compound & space group & system & method & volume [Å³/atom] \\
\hline
TiSnO4 & P-421m & 2 + 2 superlattice & MACE-MPA-0 (machine-learned potential) & 11.6 \\
cubic Be₄CuMg & F4̄3m, No. 216 & - & SevenNet-0 (machine-learned potential) & 10.1 \\
RbAu3PBr & P3m1 & - & AM05 & 28.4 \\
trigonal HfMoN₂ & P3̄m1, No. 164 & - & DFT (PBE) & 11.0 \\